## monoclinic Mg4O3F2 (#12)
PBEsol results
heat of formation: -2.95 eV per atom

## orthorhombic ReFeB2 (#38)
TM results
heat of formation: -0.31 eV per atom

## rhombohedral Hf2ZnN (#166)
PET-OMat-S (machine-learned potential) results
heat of formation: -1.00 eV per atom

## rhombohedral InGa3AsBi3 (#160)
r2SCAN results
heat of formation: -0.07 eV per atom